When SrZrSbPO8 [Cm] is calculated with SevenNet-0 (machine-learned potential), the E_f is -2.44 eV/atom.

We ran PBEsol on LaY3Si4 [Cm] (44% unlike-species pairs, Cm ordering) and found that its E_f is -0.85 eV/atom.

We ran WC on Ca4Rh2Au2CN [I4/mmm] and found that its E_f is -0.67 eV/atom.

When Y3CoTe [P21/m] is calculated with HSE06, the E_f is -0.60 eV/atom.

We ran LDA on Co2NiCu [P4mm] and found that its E_f is 0.05 eV/atom.

When NbMo3S2Se6 [P-6m2] is calculated with HSE06+D3(BJ) (remark: doubtful: it includes the strain energy of another functional's geometry), the E_f is -0.84 eV/atom.

We ran PET-OMAD-S+D3(BJ) (machine-learned potential) on In3GaSb4Se4Te8 [Pm] and found that its E_f is -0.22 eV/atom.

When Li3AgLu4Te8 [P-3m1] is calculated with r²SCAN, the E_f is -1.36 eV/atom.

We ran r²SCAN on Ge2MgSSe2 [P-3m1] and found that its E_f is -0.55 eV/atom.

When Co3Ru [P-6m2] is calculated with mBEEF (remark: doubtful: it includes the strain energy of another functional's geometry), the E_f is 0.14 eV/atom.

When Sc2AsS [R-3m] is calculated with RPA@PBEsol (remark: doubtful: it includes the strain energy of another functional's geometry), the E_f is -1.80 eV/atom.

We ran OFR2 on NaMoW2Se3 [P21/m] (remark: doubtful: it includes the strain energy of another functional's geometry) and found that its E_f is -0.55 eV/atom.

When sodium ferrate(V) (Na3FeO4) [I4/mmm] is calculated with PBEsol (remark: not the ground state), the E_f is -1.24 eV/atom.

We ran r²SCAN+rVV10 on MgSn3O4 [I4mm] (remark: doubtful: it includes the strain energy of another functional's geometry) and found that its E_f is -1.74 eV/atom.

When SrMgAuSi2 [I-4m2] is calculated with r²SCAN, the E_f is -0.53 eV/atom.

We ran LDA on Y8C2BiPb3 [Amm2] (remark: doubtful: it includes the strain energy of another functional's geometry) and found that its E_f is -0.66 eV/atom.

We ran PBEsol on CdGa2SiAs4 [I-42m] and found that its E_f is -0.20 eV/atom.

When Nb6AlSn [Pm-3] is calculated with PET-MAD-S 1.6 (machine-learned potential), the E_f is -0.22 eV/atom.

We ran r²SCAN on Mn2Fe3Pt2Ni3 [P4/mmm] (remark: not the ground state; doubtful: it includes the strain energy of another functional's geometry) and found that its E_f is -0.22 eV/atom.

We ran HSE06 on Pb2MgZnTe4 [Pmmm] (remark: doubtful: it includes the strain energy of another functional's geometry) and found that its E_f is -0.43 eV/atom.

When ZrPtSi [P-62m] is calculated with BLYP, the E_f is -0.95 eV/atom.

We ran PET-MAD-S 1.6 (machine-learned potential) on Ga3PAsSb [P3m1] (P3m1 order with 8% unlike pairs) and found that its E_f is -0.34 eV/atom.

When CaLaGaSi [Amm2] is calculated with r²SCAN, the E_f is -0.70 eV/atom.

We ran r²SCAN on InGa2Al3Sb6 [R3] and found that its E_f is -0.23 eV/atom.